DFT results

PBEsol gives MoCrB8 in C2/m (-1.6% uniaxial strain along [010]) a DOS within ~0.2 eV of E_F of 0.090 states/eV per atom, an E_strain of 3.060 meV per atom and a uniaxial stress σ (positive in tension) of -7.519 GPa.